Simulation summary

With HSE, we obtain for K₂RbH₂F (space group I4/mmm, tetragonal) (+1.5% biaxial strain in the (001) plane) a theoretical min. direct gap of 4.919 eV.
Calculations on SnInNaF₆ (space group P312, trigonal) with HISS yield a theoretical min. direct gap of 5.151 eV, a harmonic average of the effective mass of holes over crystal directions of 1.817 m0, a Hill shear modulus of 7.37 GPa, an isotropic Young's modulus in the Voigt–Reuss–Hill (VRH) scheme of 19.82 GPa, a stiffness matrix element C11 of 39.16 GPa and a stiffness matrix element C12 of 23.58 GPa.